* Rb2TaNbO6 (space group Fm-3m): WC (remark: doubtful) mh* (harmonic average over directions) 1.424 m0
* Ba3SnTi2O9 (space group Cmm2): r2SCAN (remark: doubtful) mh* (harmonic average over directions) 1.183 m0
* ordered AlAs0.5Sb0.5 (space group P-4m2): PBE mh* (harmonic average over directions) 0.177 m0, G_VRH 33.55 GPa, Young's modulus (Voigt–Reuss–Hill average) 84.10 GPa, elastic tensor component C11 107.8 GPa, elastic tensor component C12 21.71 GPa
* Cd2Sc2InGaO8 (space group C2/m): PBE (remark: doubtful) mh* (harmonic average over directions) 1.631 m0
* InAlO3 (space group P63/mmc), under 1.5 GPa: PBEsol mh* (harmonic average over directions) 1.447 m0
* MgZnSeTe (space group Pmm2), +1.5% (001) biaxial strain: r2SCAN mh* (harmonic average over directions) 0.388 m0, energy difference ΔE with respect to the unstrained lattice 2.027 meV/atom, ⟨σ∥⟩ (tension positive) 0.820 GPa
* ScInAl4N6 (space group Cm), +3% biaxial strain in the (001) plane: PBE (remark: doubtful) mh* (harmonic average over directions) 0.846 m0
* SrTiO3 (space group P63/mmc): PBE mh* (harmonic average over directions) 1.493 m0
* wurtzite CuCl, +0.8% strain applied along the [1-100] axis: LDA mh* (harmonic average over directions) 0.690 m0 [experiment: unstrained CuCl (F-43m): hole mass = 2 m_e]
* KBiHf2O6 (space group I-42m): LAK mh* (harmonic average over directions) 1.612 m0
* Ga2B2N3As (space group Pmm2), under 2 GPa: rev-vdW-DF2 mh* (harmonic average over directions) 0.989 m0
* BN (space group P-6m2), (0001) plane strained biaxially by +4.5%, remaining dimensions unchanged: GFN1-xTB (tight binding) (remark: doubtful) mh* (harmonic average over directions) 2.017 m0